First-principles data

Q: What does r2SCAN ΔSCF on r2SCAN+rVV10 geometries give for a surface Ti atom (bonded to 2 F and 4 O, and to O of the adsorbate; 1.5 Å below the adsorbate-free surface's top heavy atom) beside intact adsorbed MeOH on fluorinated anatase TiO<sub>2</sub>(101) surface holding 5.2 bridging and 5.2 terminal F per nm² (coverage 0.86 per nm²) (remark: its lab check passed, but had no case like this; less sure for a transition metal in a compound)?
A: The Ti 2p3/2 chemical shift referenced to the substrate's own Ti 2p3/2 line is 0.71 eV, the initial-state Ti 2p3/2 chemical shift referenced to the substrate signal is 0.42 eV and the relaxation contribution to the Ti 2p3/2 chemical shift with respect to the substrate peak is 0.29 eV.

Q: What does PBEsol ΔSCF on r2SCAN+rVV10 geometries give for a Ti atom (in C6H18N3Ti; bonded to 3 N, and to 3 N of the surface) of reacted Ti(NMe2)4 (split into C6H18N3Ti (on N and Si) and C2H6N (on Si)) on bare β-Si3N4(0001) (coverage 0.67 per nm²) (remark: not checked against measurements; the surface is metastable, as it has a lower form; other products may be lower; less sure, as electrons probably drifted into a level that the hole pulls down; less sure for a transition metal in a compound)?
A: The core-level Ti 2p3/2 binding-energy shift (relative to Ti bonded to 4 N in gaseous Ti(NMe2)4) is 1.65 eV.